First-principles data

r2SCAN+rVV10 run on polar orthorhombic Hf0.5Zr0.5O2 containing Ge on 6.25% of cation sites and uncompensated V_O on 3.12% of O sites, zero external stress, one Hf15Zr15Ge2O62 SQS supercell, one domain, index 1 for the long axis and 3 for the polar axis, pointing along P relative to fluorite (remark: not checked against measurements; functionals disagree widely) finished: piezoelectric charge constant d33 = -4.6 pm/V, effective piezoelectric coefficient d33,f of a clamped film along c = -6.65 pm/V
ωB97X-D3(BJ) run on gaseous B2Cl4, name: diboron tetrachloride finished: vibrational zero-point energy = 0.367 eV, lowest vibrational frequency in the harmonic approximation = 22 cm⁻¹, maximum harmonic vibrational wavenumber = 1176 cm⁻¹
RPBE-D3//r2SCAN+rVV10 run on NH2/H:4H-SiC(0001), with each top-layer Si bonded to a single H, non-dissociative adsorption, θ = 1.02 nm⁻² (remark: not checked against measurements; at best metastable, as a reacted form is lower in r2SCAN+rVV10) finished: adsorption energy (negative if bound) = -0.13 eV
DFT-r2SCAN run on reduced-density amorphous InGaZnO4 (ρ = 4.75 g cm⁻³), O atom (bonded to 1 In, 1 Ga and 1 Zn; 2.87 Å from the defect) at an O vacancy holding two H (charge 0; as two H on metals; the missing O was bonded to 2 In and 1 Ga; nearest metals Ga at 1.9 Å, In at 2.3 Å, In at 2.3 Å, In at 3.5 Å and Zn at 4.0 Å) (remark: not checked against measurements; a learned potential made the glass; with the core hole its sign may differ) finished: O 1s binding energy shift in the initial-state approximation, relative to the O mean in the pristine film = -0.62 eV, initial-state ΔBE(O 1s) vs. the same atom without the defect = -0.06 eV